CuCl + HI → CuI + HCl (gas-phase protonolysis) by collision theory for hard spheres 5 Å across (remark: not checked against measurements; no saddle was found, and the real rate may be far lower) => upper-bound log₁₀[k_∞(100 °C)/(cm³ molec⁻¹ s⁻¹)] -9.5, upper-bound log₁₀[k_∞(200 °C)/(cm³ molec⁻¹ s⁻¹)] -9.5, upper-bound log₁₀[k_∞(300 °C)/(cm³ molec⁻¹ s⁻¹)] -9.4, upper-bound log₁₀[k_∞(400 °C)/(cm³ molec⁻¹ s⁻¹)] -9.4
dissociation of TaO2F into TaOF and O in the gas phase by CCSD(T)//ωB97X-D3(BJ) (remark: not checked against measurements) => BDE(0 K) 6.76 eV
a free-standing (010) film of 10 cation layers cut from β (C2/m) Ga2O3, indexed on a 12.2 × 3.0 × 5.8 Å cell, with 2 NH3 taken up on each face per 69 Å² cell by r²SCAN on r²SCAN+rVV10 geometries (remark: not checked against measurements) => surface energy γ (mean of both faces, relative to the crystal and free NH3 at 0 K) 0.7 J/m², energy relative to the bulk β (C2/m) phase and free NH3 at 0 K 158.6 meV per cation, ΔE_ads per NH3 vs. the bare slab (exothermic if negative) -1.710 eV
sinoite (disilicon dinitride oxide), N-site C, C1-symmetric defect with net charge +1 by PBEsol at r²SCAN's lattice => average distance between the defect C atom and 3 neighboring Si atoms 1.829 Å
gas-phase reaction RuO4 + Si(NH2)4 → RuO3(NHSi(NH2)3)(OH), second reactant: a molecular model of an amino group; surface modeled: silicon nitride by PW6B95-D3(BJ)//ωB97X-D3(BJ) (remark: not checked against measurements; a species has a lower, rearranged form) => enthalpy of reaction at 298 K 78.1 kJ/mol
Ru (P63/mmc), kink in the close-packed steps (A and B in turn) on the (0001) surface, unreconstructed, from the vicinal (-1 3 -2 18) surface with kinks 6.7 Å apart and terraces 8.4 Å wide, mean of the A and B steps by r²SCAN+rVV10 on rescaled PBEsol geometries (remark: this method missed its lab check) => kink energy 309 meV, average thermal kink spacing estimated at 25 °C for non-interacting kinks 23000 nm, average thermal kink spacing estimated at 200 °C for non-interacting kinks 270 nm, average thermal kink spacing estimated at 400 °C for non-interacting kinks 28 nm
amorphous In-Ga-Zn oxide (In:Ga:Zn = 2:2:1), O atom (of a hydroxyl; neighbours Ga at 1.93 Å (which has 5 O), In at 2.19 Å (6 O); H at 1.001 Å; 1.0 Å from the defect) at interstitial H (charge -1; as a hydroxyl; nearest metals Ga at 2.3 Å, In at 2.5 Å, In at 2.7 Å, In at 2.9 Å and Zn at 3.2 Å) by HSE06 ΔSCF on r²SCAN geometries (remark: a learned potential made the glass; metals trap two of the electrons, and in HSE06 such forms are almost never as stable as charge +1; without the cell's charged background, about 0.2 eV higher per unit of positive charge) => ΔE_B(O 1s) with respect to the pristine-film O average 0.50 eV
atomic N adlayer on Si-terminated TaSi2(10-12), 1.53 nm² of surface per periodic cell by rev-vdW-DF2 (remark: not checked against measurements; the surface itself rearranges; may be far too high, as forms that rebuild the surface were set aside) => average formation energy per adsorbate at a coverage of 16.4 nm⁻², relative to gas-phase N2 -0.75 eV
SiBr2CH3(ads) → CH3(ads) + SiBr2(ads) on C49-TiSi2(021) (Si termination, a < c < b) by r²SCAN+rVV10//rev-vdW-DF2 (remark: not checked against measurements) => surface reaction energy ΔE, each adsorbate in its own cell -0.36 eV
reaction TiCpCl3* + H* → TiCpCl2* + HCl* on Al-terminated γ-TiAl(110) by rev-vdW-DF2 (remark: this method missed its lab check; probably too high; only an estimate, as no saddle converged; the top lies below the separated reactants or products) => E_a relative to separately adsorbed reactants 0.78 eV
Re at the Mo(001)/TiN(001) coincidence interface, one solute per 0.79 nm² of interface, lattice-matched at 8:9 surface cells with a 45° twist, mismatch strain of -0.7% and -0.7% taken up by TiN by r2SCAN meta-GGA (remark: not checked against measurements; an idealized interface, with no sites tried inside the TiN) => solute binding energy at the most stable site relative to a substitutional site in bulk Mo, negative if bound -0.74 eV
an isolated pair of neutral C and Ge atoms, lowest electronic state found, classical scattering by the repulsive part of the potential, by centre-of-mass energy by scalar-relativistic ωB97M-V (remark: not checked against measurements) => diffusion cross-section Q⁽¹⁾ at E = 100 eV 2.15 Å², diffusion cross-section Q⁽¹⁾ at E = 300 eV 1.18 Å², diffusion cross-section Q⁽¹⁾ at E = 1000 eV 0.559 Å², diffusion cross-section Q⁽¹⁾ at E = 3000 eV 0.234 Å²
amorphous InGaZnO_x (In/Ga/Zn molar ratio 1/1/4), H atom (neighbours Zn at 1.67 Å (which has 4 O), Zn at 1.79 Å (4 O), Zn at 2.04 Å (4 O); nearest O at 2.36 and 2.39 Å) at an O vacancy holding one H (charge -1; as H on metal; the missing O was bonded to 1 In and 3 Zn; nearest metals Ga at 1.5 Å, In at 1.8 Å, Zn at 2.5 Å, Zn at 2.6 Å and Zn at 3.3 Å) by r2SCAN meta-GGA (remark: such values missed their lab check, which had only other elements; a learned potential made the glass; metals trap two of the electrons, and in HSE06 such forms are almost never as stable as charge +1) => ²H NMR quadrupolar coupling parameter C_Q 0.052 MHz, quadrupolar asymmetry 0.34
amorphous InGaZnO_x (In/Ga/Zn molar ratio 3/1/2), O atom (bonded to 3 In and 1 Ga; 2.68 Å from the defect) at an O vacancy holding one H (charge +1; as H on metal; the missing O was bonded to 2 In, 1 Ga and 1 Zn; nearest metals Zn at 1.8 Å, In at 2.0 Å, In at 2.1 Å, Ga at 2.8 Å and Ga at 3.5 Å) by r2SCAN meta-GGA (remark: such values missed their lab check; a learned potential made the glass) => C_Q (e²qQ/h) of ¹⁷O 3.62 MHz, quadrupolar asymmetry 0.62
bixbyite indium oxide, In-site Sn next to an In monovacancy, S = 1/2 center of charge -1 and roughly C1 symmetry, on one In site coordinated by 6 O at 2.18 Å on average and another by 6 O at 2.19 Å on average by PBEsol on HSE06 geometries (remark: this charge is never the stable one) => integrated spin density summed over all In sites -0.02 electrons, integrated spin density summed over all O sites 1.02 electrons, integrated spin density summed over all Sn sites 0.00 electrons
reaction SiH(OH)2-SiH3 + HF (Si-Si cleavage, aqueous, Si cluster model), with 3 extra explicit water molecules and 1 M etchant, via an associative route other than the lowest route identified by r²SCAN-D4/SMD//B3LYP-D4 (remark: this method missed its lab check) => ΔG‡ at 25 °C (maximum rise in G from the reactants or any prior minimum) 70.0 kJ/mol
•N=Si2 center near the interface of Si3N4 on Si(001), 3.0 Å into the amorphous Si3N4 from interface 1, total charge 0, reaction: N• + H2 → N-H + H by HISS (remark: one path at one site in one model; the released atom ends up bonded, not free; an end point may not be fully relaxed; the path dips below its end; not checked against measurements) => energy of the final state with respect to the neutral dangling bond plus free H2 -0.56 eV
VSi2 (vanadium disilicide) (P6_222, #180), V lattice sites left vacant at random, 12.2 defects per 100 lattice sites, i.e. 37% of the V sublattice by DFT (PBEsol) => minimum interatomic distance r_min for V-V pairs 2.95 Å, closest V···Si contact 2.38 Å, minimum interatomic distance r_min for Si-Si pairs 2.31 Å
diamond cubic silicon (Fd-3m, #227), substitutional Sn impurity next to C in an interstitial position, charge -1, spin 1/2, about Cs symmetry, nucleus: Si with 4 Si at 2.33 to 2.36 Å, 3.72 Å from the atom with the most spin, mean of 2 alike by HSE06 hybrid DFT (remark: probably depends on the cell's size; the isotropic part lacks core polarization) => isotropic hyperfine constant a(²⁹Si) -21.8 MHz, anisotropic part b of the silicon-29 hyperfine interaction (where A∥ = a + 2b) -2.62 MHz
tetragonal (P42/nmc) Hf0.5Zr0.5O2 with Sr on 3.12% of the cation sites and compensating vacancies on 1.56% of the O sites, clamped to the polar phase's (001) plane at 0% biaxial strain, in its own lowest orientation, one quasi-random Zr16Hf15SrO63 cell by r²SCAN+rVV10 (remark: the tetragonal cell is distorted, and is tetragonal only on average) => ρ 8.027 g/cm^3, effective polar phonon frequency ω_eff 239 1/cm
clean (100) surface of TiN, reaction acetone → C3H6O* (in which its C bonds to the surface's N), cell footprint 1.16 nm² by r²SCAN+rVV10 => interatomic distance across the newly formed C–N bond in the relaxed product 1.53 Å
bare (101) surface of anatase TiO2, ordered monolayer of the carboxylic acid C13H10O2 (R-COOH → RCOO* + H*, R = biphenyl-4-yl, H* on a surface anion) by r²SCAN+rVV10 on rev-vdW-DF2 geometries (remark: this kind of calculation missed its lab check; at one density or more, protons moved, so the layer isn't quite the equation's product) => surface coverage that minimizes the energy per molecule (out of 2.58, 3.45 and 5.17) 2.58 molecules/nm²
NiAl (nickel monoaluminide) (Pm-3m, #221), free-standing (111) slab, 0.74 nm thick,, 9 atomic planes, Al termination on each side, ordered H adsorption on the top surface at 7.1 atoms nm⁻², [10-1] transport at 300 K by RPBE on rescaled r²SCAN geometries (remark: not checked against measurements) => ballistic electrical conductance per unit transverse length 6.71 G₀/nm, specific ballistic conductance G_b/A 0.687 ×10¹⁵ S/m², ballistic conductance per unit area normalised by its bulk value 0.689, σ/σ_bulk in the constant relaxation time approximation with τ = τ_bulk 0.632, fraction of the adsorbate-free film's ballistic conductance along the same lattice direction 0.675
yttrium–zirconium neutral-atom pair in isolation, most stable electronic state found within the spin-unrestricted approach by scalar-relativistic r²SCAN (remark: spin-contaminated, so the true ground state's may differ) => number of unpaired electrons (n_α − n_β) at r = 2.4 Å 5
reaction 4/3 RuAl(s) + Al(CH3)2Cl(g) → 2/3 Ru2Al3(s) + 1/3 AlCl3(s) + 1/2 C(s) + 3/2 CH4(g) by optB88-vdW//rev-vdW-DF2 (remark: this method missed its lab check, putting depositions too far uphill) => reaction energy (electronic) -1.58 eV, thermodynamic driving force as ΔG of reaction at 200 °C, each gas at 1 bar -1.39 eV, thermodynamic driving force as ΔG of reaction at 300 °C, each gas at 1 bar -1.36 eV, thermodynamic driving force as ΔG of reaction at 400 °C, each gas at 1 bar -1.32 eV
third transition state in the aqueous cleavage of the Si-O bond of Si(OH)F2-OSiH3 (a cluster model of SiO2) by two HF, 3 further explicit waters, etchant at 1 mol/L, its parts already together, associative path; at this point: 4 H transfers by B3LYP-D4/C-PCM => interatomic distance r(Si-O) for the bond to the departing group 1.815 Å, abs(ν_imag) 481 1/cm
aqueous oxidation of the Si-H bond of SiH-H on an edge of a ten-atom cage cut from silicon and capped with H, as on a (100) face (a cluster model of silicon) by HO2⁻, with 3 extra water molecules treated explicitly, 1 mol L⁻¹ etchant, oxidation via a multistep mechanism by ωB97M-V/C-PCM//B3LYP-D4 (remark: this method missed its lab check; the change with temperature is unreliable; probably too high, as this functional overestimates saddles with a long O-O bond) => log10 of the Eyring rate constant per bond (s⁻¹) at 80 °C and 1 M etchant 0.8
acid attack by aqueous H3O⁺ on the silicon nitride model cluster Si(OH)3-NH2 with hydrolysis of its Si–N bond, no further explicit waters, etchant at 1 mol/L, associative path by ωB97M-V/C-PCM//B3LYP-D4 (remark: this method missed its lab check; the change with temperature is unreliable; with so few waters the separated reactants lie too high, so the etchant seems too reactive; ωB97M-V's Si-N barriers are far below those from measured etch rates) => log10 of the Eyring rate constant per bond (s⁻¹) at 80 °C and 1 M etchant 1.9, log10 of the Eyring rate constant per bond (s⁻¹) at 160 °C and 1 M etchant 4.0
single interstitial Li atom in a-CaMgSi2O6, +1 charge state, Fermi level at the middle of the gap, averaged over supercells using the most stable site in each by HSE06 on r²SCAN geometries (remark: not checked against measurements; a learned potential made the glass) => incorporation energy relative to an isolated Li atom -3.84 eV
InGaZnO4 (P2/m), W on In's site, with its cations ordered, in its lowest form at each charge by r2SCAN meta-GGA (remark: not checked against measurements) => relaxation volume ΔV_rel of the +1 charge state, Fermi energy at the valence band edge -0.2 Å3, relaxation volume of the defect with charge +1, electron chemical potential at the CBM 2.9 Å3
bcc W(100) surface with randomly deposited F at a coverage of 8.1 atoms/nm² after annealing, 2-sample average, 161 Å² lateral cell by r2SCAN meta-GGA (remark: the bare face reconstructs in this cell) => average interfacial W-F bond length (added atoms to substrate) 2.01 Å
CoSi2 (cobalt disilicide) (Fm-3m, #225), CaF2-type, under uniaxial tensile stress along [111] by r2SCAN meta-GGA (remark: the structure may change to another form before the highest stress) => lateral strain ε_lat parallel to [1-10] at 9.4% axial extension -2.8 %, lateral strain ε_lat parallel to [1-10] at 10% axial extension -3.0 %, lateral strain ε_lat parallel to [1-10] at 12.5% axial extension -3.5 %, lateral strain ε_lat parallel to [1-10] at 15% axial extension -3.9 %, lateral strain ε_lat parallel to [1-10] at 17.5% axial extension -4.3 %, lateral strain ε_lat parallel to [1-10] at 20% axial extension -4.6 %